First-principles data

## HfRuCoSi in F-43m
GGA-PBEsol results
density of states within about 0.2 eV of the Fermi level: 0.438 states/eV per atom
mean Fermi velocity: 3.146 10⁵ m/s
spin polarisation near the Fermi level: 60.67 %
shear modulus (Hill average): 65.85 GPa
Young's modulus (Hill average): 179.9 GPa
elastic constant C11: 298.2 GPa